Compound & Space group & Case & Theory & Remark & Defect formation energy [eV] \\
\hline
Si6C5Ge & P-4m2 & neutral C vacancy (site 2 of 3), 48-atom cell, from the pure elements & r²SCAN & doubtful: it includes the strain energy of another functional's geometry & 0.37 \\
monoclinic Ca3Mg2Ga4 & C2/m, no. 12 & neutral point defect V_Ca (11-fold site), 27-atom cell, from the pure elements & PET-MAD-S 1.6 (machine-learned potential) & - & 2.19 \\
LaAu2AgAl2 & P-3m1 & neutral C interstitial, 24-atom cell, from the pure elements & PBEsol & doubtful: it relaxed to a cell whose proportions differ from the given one's by over 8% & 1.52 \\
tetragonal PtRh2S4 & I41/amd, no. 141 & neutral point defect Xe_i, 28-atom cell, from the pure elements & SCAN & doubtful: it includes the strain energy of another functional's geometry & 7.37 \\
tetragonal ordered HgS0.25Se0.25Te0.5 & I-42m, no. 121 & neutral point defect V_Te, 32-atom cell, from the pure elements & LDA & doubtful: it includes the strain energy of another functional's geometry & 3.10 \\
B2 YAl & - & neutral point defect Al_Y, 32-atom cell, Al-rich & r²SCAN & - & 0.28 \\
hexagonal MoNiCu & P-6m2, no. 187 & neutral point defect V_Ni, 36-atom cell, from the pure elements & HSE06 & doubtful: it includes the strain energy of another functional's geometry & 2.22 \\
rhombohedral Sr3Rh2Cu & R-3c, no. 167 & neutral point defect Cu_i, 24-atom cell, from the pure elements & PBEsol & - & 0.37 \\
orthorhombic ordered ZnS0.5Se0.5 & Pmm2, no. 25 & neutral point defect Li_i, 24-atom cell, from the pure elements & r²SCAN & - & 1.25 \\
trigonal TiPt3Se8 & P-3m1, no. 164 & neutral point defect Ti_Pt (site 1 of 2), 36-atom cell, from the pure elements & r²SCAN & doubtful: it includes the strain energy of another functional's geometry & -1.82 \\
orthorhombic LiVF4 & Cmmm, no. 65 & neutral point defect F_i, 24-atom cell, from the pure elements & PBEsol & - & -1.63 \\
rhombohedral Pb2SnBr6 & R-3m, no. 166 & neutral point defect V_Sn, 36-atom cell, from the pure elements & HSE06 & doubtful: it includes the strain energy of another functional's geometry & 1.42 \\
tetragonal Hf2Zr2O & P4/mmm, no. 123 & neutral point defect V_Hf (14-fold site), 40-atom cell, from the pure elements & BEEF-vdW & doubtful: it includes the strain energy of another functional's geometry & 2.31 \\
monoclinic Hf3Nb3TiC7 & Cm, no. 8 & neutral point defect V_Hf (site 1 of 3), 42-atom cell, from the pure elements & PBEsol & - & 8.11 \\
hexagonal Nb4InSiC2 & P-6m2, no. 187 & neutral point defect Nb_i, 32-atom cell, from the pure elements & SevenNet-l3i5 (machine-learned potential) & - & 1.72 \\
SnPtS3Te & Cm & neutral Te-on-Sn antisite (site 2 of 2), 24-atom cell, from the pure elements & optB88-vdW & doubtful: it includes the strain energy of another functional's geometry & 1.61 \\